First-principles data

(110) SnAgSb surface (space group F-43m), t_film = 9.5 Å; SevenNet-0 (machine-learned potential); surface formation energy: 0.25 J m-2